DFT results

At the DFT (r2SCAN) level, an In atom (bonded to 5 O; to 4 O without the defect; 2.61 Å from the defect) at an O vacancy holding two H (charge +2; as one H on metal and a hydroxyl; the missing O was bonded to 3 In and 1 Zn; nearest metals In at 2.1 Å, In at 2.1 Å, In at 2.6 Å, Zn at 2.7 Å and Ga at 3.2 Å) in a-InGaZnO4 cooled at a rate of 3 × 10¹² K/s (remark: such values missed their lab check, which had only other elements; a learned potential made the glass) shows a nuclear quadrupole interaction constant C_Q(¹¹⁵In) of -354 MHz and an asymmetry parameter η of the electric field gradient tensor of 0.48. According to r²SCAN+rVV10, a 2-atom Ta cluster on α-cristobalite SiO2(101) with 4.9 F per nm² (lowest flat-lying form) has a shortest Ta-Ta distance in the cluster of 2.32 Å, a d_min to surface F of 2.12 Å, a net Bader charge of the cluster of 0.99 e, a net Hirshfeld spin moment of the cluster of 0.0 μB and a binding energy of the cluster to the surface, relative to the free cluster in the same frozen geometry (positive if bound) of 2.08 eV.